Simulation summary

formula; space group; functional; result
Mg4Sc3Si8O24; P2; r²SCAN; "electrons per atom (filled shells, Sc 3d) 1.3; band centre from the Fermi level (filled shells, Sc 3d) -6.69 eV; electrons per atom (filled shells, Si 3p) 0.8; band centre from the Fermi level (filled shells, Si 3p) -9.65 eV; electrons per atom (filled shells, O 2p) 4.9; band centre from the Fermi level (filled shells, O 2p) -7.97 eV"
CrFePd4; P4/mmm; r²SCAN; "electrons per atom (filled shells, Cr 3d) 4.9; band centre from the Fermi level (filled shells, Cr 3d) -2.02 eV; electrons per atom (filled shells, Fe 3d) 6.5; band centre from the Fermi level (filled shells, Fe 3d) -3.51 eV; electrons per atom (filled shells, Pd 4d) 9.3; band centre from the Fermi level (filled shells, Pd 4d) -3.06 eV"
Sr2PdAuGa4; Amm2; r²SCAN; "electrons per atom (filled shells, Pd 4d) 9.3; band centre from the Fermi level (filled shells, Pd 4d) -3.51 eV; electrons per atom (filled shells, Au 5d) 9.5; band centre from the Fermi level (filled shells, Au 5d) -5.37 eV; electrons per atom (filled shells, Ga 4s) 1.3; band centre from the Fermi level (filled shells, Ga 4s) -6.05 eV"
Sc2FeIn8; P4/mmm; r²SCAN; "electrons per atom (filled shells, Sc 3d) 2.0; band centre from the Fermi level (filled shells, Sc 3d) -1.81 eV; electrons per atom (filled shells, Fe 3d) 6.8; band centre from the Fermi level (filled shells, Fe 3d) -2.52 eV; electrons per atom (filled shells, In 5s) 1.1; band centre from the Fermi level (filled shells, In 5s) -5.86 eV"
CsHg; P-1; r²SCAN; "electrons per atom (filled shells, Cs 5p) 6.0; band centre from the Fermi level (filled shells, Cs 5p) -10.79 eV; electrons per atom (filled shells, Hg 5d) 10; band centre from the Fermi level (filled shells, Hg 5d) -7.63 eV"
C6H6N2O3; P-1; r2SCAN+rVV10; "electrons per atom (filled shells, N 2p) 3.7; band centre from the valence band top (filled shells, N 2p) -5.95 eV"
CsNaAg2Po2; P-3m1; r2SCAN+rVV10; "electrons per atom (filled shells, Cs 5p) 6.0; band centre from the valence band top (filled shells, Cs 5p) -9.19 eV; electrons per atom (filled shells, Ag 4d) 9.9; band centre from the valence band top (filled shells, Ag 4d) -4.24 eV; electrons per atom (filled shells, Po 6p) 5.0; band centre from the valence band top (filled shells, Po 6p) -2.17 eV"
Cr5B2P; I4/mcm; r²SCAN; "electrons per atom (filled shells, Cr 3d) 5.2; band centre from the Fermi level (filled shells, Cr 3d) -2.63 eV; electrons per atom (filled shells, B 2p) 2.6; band centre from the Fermi level (filled shells, B 2p) -4.60 eV; electrons per atom (filled shells, P 3p) 3.5; band centre from the Fermi level (filled shells, P 3p) -5.58 eV"
CaRu4P12; Im-3; r²SCAN; "electrons per atom (filled shells, Ru 4d) 7.5; band centre from the Fermi level (filled shells, Ru 4d) -2.10 eV; electrons per atom (filled shells, P 3p) 3.4; band centre from the Fermi level (filled shells, P 3p) -3.69 eV"
C5H6N4O; P21/c; r2SCAN+rVV10; "electrons per atom (filled shells, N 2p) 3.5; band centre from the valence band top (filled shells, N 2p) -4.41 eV"
LaMg2Ag4; I4/mmm; r²SCAN; "electrons per atom (filled shells, La 5d) 2.6; band centre from the Fermi level (filled shells, La 5d) -2.22 eV; electrons per atom (filled shells, La 4f) 0.2; band centre from the Fermi level (filled shells, La 4f) -1.98 eV; electrons per atom (filled shells, Ag 4d) 9.8; band centre from the Fermi level (filled shells, Ag 4d) -5.13 eV"
ScCuAuGa; F-43m; r²SCAN; "electrons per atom (filled shells, Ga 4s) 1.3; band centre from the Fermi level (filled shells, Ga 4s) -6.97 eV; electrons per atom (filled shells, Ga 4p) 2.8; band centre from the Fermi level (filled shells, Ga 4p) -3.32 eV"
Ti3PtC; R-3c; r²SCAN; "electrons per atom (filled shells, Ti 3d) 2.8; band centre from the Fermi level (filled shells, Ti 3d) -2.41 eV; electrons per atom (filled shells, Pt 5d) 8.8; band centre from the Fermi level (filled shells, Pt 5d) -4.07 eV; electrons per atom (filled shells, C 2p) 3.5; band centre from the Fermi level (filled shells, C 2p) -3.64 eV"
Rb2Pb3O6; C2/m; r²SCAN; "electrons per atom (filled shells, Rb 4p) 6.0; band centre from the valence band top (filled shells, Rb 4p) -10.57 eV; electrons per atom (filled shells, Pb 6s) 1.3; band centre from the valence band top (filled shells, Pb 6s) -7.09 eV; electrons per atom (filled shells, Pb 6p) 0.9; band centre from the valence band top (filled shells, Pb 6p) -3.60 eV"
Sc2Pd4GaAl; P4/mmm; r²SCAN; "electrons per atom (filled shells, Ga 4p) 2.5; band centre from the Fermi level (filled shells, Ga 4p) -3.05 eV; electrons per atom (filled shells, Al 3p) 2.4; band centre from the Fermi level (filled shells, Al 3p) -3.11 eV"
YCoIn4Ga; P4/mmm; r²SCAN; "electrons per atom (filled shells, In 5p) 2.0; band centre from the Fermi level (filled shells, In 5p) -3.54 eV; electrons per atom (filled shells, Ga 4s) 1.2; band centre from the Fermi level (filled shells, Ga 4s) -6.13 eV; electrons per atom (filled shells, Ga 4p) 2.1; band centre from the Fermi level (filled shells, Ga 4p) -3.01 eV"